Computed values

ωB97X-D3(BJ) predicts that gaseous MnMe(CO)4 (name: tetracarbonyl(methyl)manganese) has a Hirshfeld charge on the Mn atom of 0.07 e, a Hirshfeld charge on the methyl ligand of -0.15 e, a least positive Hirshfeld charge on one carbonyl ligand of -0.02 e and a most positive Hirshfeld charge on one carbonyl ligand of 0.05 e.